Simulation summary

When a neutral H interstitial in NbWMo₂Se₈ (No. 8) (24-atom host supercell) is calculated with rVV10, the N(E) within ~0.4 eV of E_F is 0.372 states/eV per atom.
When Ti₈C₃P₂N₃ (No. 164) is calculated with MS-PBEl, the N(E) within ~0.4 eV of E_F is 0.313 states/eV per atom.
When a neutral Sc-on-Rh antisite defect in YScRhNi (No. 216) (32-atom host supercell) is calculated with GGA-PBEsol, the N(E) within ~0.4 eV of E_F is 0.706 states/eV per atom.
We ran HSE on an Au dopant on a Pd site in L12 FePd₃ (1-in-24 replacement) and found that its N(E) within ~0.4 eV of E_F is 0.366 states/eV per atom, its near-E_F spin polarization is -25.03 % and its maximum atom-resolved spin moment is 3.836 Bohr magnetons.
When a Pb dopant on a Sn site (next to 3 Ge and 1 Si) in SnGe₄Si (No. 6) (1-in-4 replacement) is calculated with SCAN, the N(E) within ~0.4 eV of E_F is 0.063 states/eV per atom.
When Ni substituting for Pt in Ca2Pt2In (C2/c) (25% Ni) is calculated with r²SCAN, the N(E) within ~0.4 eV of E_F is 0.400 states/eV per atom.
When a W dopant on a Sc site in Sc₆Si₂C (No. 225) (1-in-24 replacement) is calculated with TM, the N(E) within ~0.4 eV of E_F is 0.864 states/eV per atom.
When an Ir dopant on a Co site in RhCo₃ (No. 194) (1-in-18 replacement) is calculated with r²SCAN, the N(E) within ~0.4 eV of E_F is 0.838 states/eV per atom, the near-E_F spin polarization is -50.13 %, the net spin magnetisation per cell is 36.88 Bohr magnetons and the maximum atom-resolved spin moment is 1.966 Bohr magnetons.
We ran r²SCAN on a neutral vacancy on the Sr sublattice (site 2 of 2) in Sr₂IrNi (No. 160) (28-atom host supercell) (remark: doubtful) and found that its N(E) within ~0.4 eV of E_F is 0.903 states/eV per atom and its net spin magnetisation per cell is 3.623 Bohr magnetons.
We ran GGA-PBEsol on Co substituting for Au in Pd3Au2In2 (R-3m) (1 in 8) and found that its N(E) within ~0.4 eV of E_F is 0.464 states/eV per atom, its near-E_F spin polarization is -23.04 %, its net spin magnetisation per cell is 1.636 Bohr magnetons and its maximum atom-resolved spin moment is 1.639 Bohr magnetons.
We ran HSE on a Sr dopant on a Ba site in Ba₂Mg₁₇ (No. 166) (1-in-4 replacement) and found that its N(E) within ~0.4 eV of E_F is 0.450 states/eV per atom.
We ran rev-vdW-DF2 on a neutral Ta interstitial in TaPt2SSe5 (P3m1) (36-atom cell) and found that its N(E) within ~0.4 eV of E_F is 0.383 states/eV per atom.
We ran GGA-PBEsol on a neutral O vacancy (2-fold site) in VW4O12 (I4/mmm) (34-atom cell) and found that its N(E) within ~0.4 eV of E_F is 0.279 states/eV per atom, its near-E_F spin polarization is 2.96 %, its net spin magnetisation per cell is 1.994 Bohr magnetons and its maximum atom-resolved spin moment is 1.722 Bohr magnetons.
When a neutral vacancy on the Ag sublattice in RuAgO₃ (No. 47) (30-atom host supercell) is calculated with HISS, the N(E) within ~0.4 eV of E_F is 0.208 states/eV per atom.
We ran mBEEF on Ba₃Pd₄Au₄ (No. 121) and found that its N(E) within ~0.4 eV of E_F is 0.245 states/eV per atom.
When a Pb dopant on a Ge site (site 2 of 3) in LaYRh₂Ge₄ (No. 12) (1-in-16 replacement) is calculated with HISS, the N(E) within ~0.4 eV of E_F is 0.270 states/eV per atom.